DFT-r2SCAN predicts that Tl₂NiPu₃O₁₂ [C2/m] has a shortest Pu–O bond length of 1.85 Å, a shortest Ni–O bond length of 1.98 Å and a shortest Tl–O bond length of 2.84 Å. r2SCAN+rVV10 gives CsK₂Te₂ [P2₁/m] a calculated band gap including spin-orbit coupling of 0.00 eV. DFT-r2SCAN gives Sc5Al2Sb [I4/mcm] a shear modulus μ of 47.0 GPa, a Young's modulus E of 116 GPa, a transverse contraction ratio of 0.23, a theoretical density of 3.81 g/cm3, a bulk modulus under hydrostatic loading of 72.2 GPa and a universal anisotropy of 0.98. DFT-r2SCAN predicts that B2 AuZn [Pm-3m] has a R(450 nm) of 66 %, a R(550 nm) of 65 %, a R(633 nm) of 68 % and a R(650 nm) of 73 %.